{"formula": "intermediate in the aqueous oxidation of the Si-Si bond of SiF3-Si(SiH3)2GeH3 (a cluster model of SiGe) by HO2⁻", "case": "3 further explicit waters, etchant at 1 mol/L, multistep oxidation; at this point: adduct", "xc": "B3LYP-D4/C-PCM", "Si–Si distance to the leaving group [angstrom]": 2.366, "new Si–O bond length [angstrom]": 1.767, "entering group–reaction centre–leaving group bond angle [deg]": 85}
{"formula": "gas-phase ligand exchange Ta((CH3)3CN)(N(CH3)2)3 + Al(CH3)2Cl → Ta((CH3)3CN)(N(CH3)2)2Cl + Al(N(CH3)2)(CH3)2", "xc": "ωB97X-D3(BJ)", "r(Ta–Cl) for the bond formed in the first product [angstrom]": 2.35, "Mayer's bond order for the new tantalum-chlorine bond in the first-listed product": 1.00, "Ta Hirshfeld charge (first product) [e]": 0.64, "length of the newly formed Al–N bond in the second product [angstrom]": 1.78, "Mayer bond order of the second product's new aluminum–nitrogen bond": 1.14, "Hirshfeld charge at the Al center of the second product [e]": 0.57}
{"formula": "wurtzite ZnO with Ge on 2.08% of the cation sites and compensating vacancies on 2.08% of the cation sites", "case": "stress-free, one quasi-random Zn46GeO48 cell, single domain", "xc": "HSE", "remark": "not checked against measurements", "elastic constant C11 [GPa]": 199, "elastic constant C12 [GPa]": 111, "elastic constant C13 [GPa]": 96, "elastic constant C33 [GPa]": 205, "elastic constant C44 [GPa]": 41}
{"formula": "isolated Mn adatom at a close-packed step edge of Pt(100)", "xc": "transition-state theory on r²SCAN+rVV10", "remark": "this method missed its lab check on barriers", "Γ_hop per path for step descent at 25 °C [s⁻¹]": 9.3e-05, "Γ_hop per path for step descent at 100 °C [s⁻¹]": 0.20, "Γ_hop per path for step descent at 250 °C [s⁻¹]": 1300, "Γ_hop per path for step descent at 400 °C [s⁻¹]": 170000}